{"formula": "amorphous InGaZnO4 (cooled at 3 K/ps)", "case": "O atom (neighbours Ga at 1.81 Å (which has 4 O), Zn at 1.94 Å (5 O), Zn at 1.99 Å (3 O); 2.85 Å from the defect) at an O vacancy (charge 0; the missing O was bonded to 1 In, 1 Ga and 1 Zn; nearest metals In at 1.7 Å, Zn at 2.0 Å, Ga at 2.1 Å, Zn at 2.8 Å and Ga at 3.1 Å)", "xc": "r2SCAN ΔSCF", "remark": "not checked against measurements; a learned potential made the glass; it may ionize in a larger cell", "core-electron binding energy shift ΔCEBE of O 1s from the O mean in the defect-free film [eV]": -0.54}